At the r2SCAN+rVV10 level, a surface In atom (bonded to 4 O, and to Cl of the adsorbate; 1.3 Å below the adsorbate-free surface's top heavy atom) beside intact adsorbed TiCl4 on OH-terminated amorphous InGaZnO$_4$ (6.9 OH nm⁻²) (0.86 nm⁻² coverage) (remark: one small patch, and a learned potential made the glass; the surface is metastable, as it has a lower form; a bond of the surface opens) shows a shortest In–O bond length of 2.02 Å, a maximum In–O bond length of 2.19 Å and an In–Cl bond length to the adsorbate of 2.52 Å.